Calculated properties

Si3Ge2Sn in P3m1, +2% uniaxial strain along [1-100], other dimensions held
functional: PBE
density of electronic states g(E) within roughly 0.2 eV on either side of the Fermi level: 0.058 states/eV per atom
strain energy: 3.390 meV/atom
uniaxial stress σ (positive in tension): 2.403 GPa

ZrHfTi$_{2}$Si$_{4}$ in #47
functional: PBEsol
density of electronic states g(E) within roughly 0.2 eV on either side of the Fermi level: 0.506 states/eV per atom

ThCr2Si2-type BaRh$_{2}$As$_{2}$, uniaxial [100] strain of +2%
functional: LDA
density of electronic states g(E) within roughly 0.2 eV on either side of the Fermi level: 0.739 states/eV per atom

rock-salt CdTe in #225
functional: LDA
density of electronic states g(E) within roughly 0.2 eV on either side of the Fermi level: 0.446 states/eV per atom
average Fermi velocity: 6.228 10⁵ m/s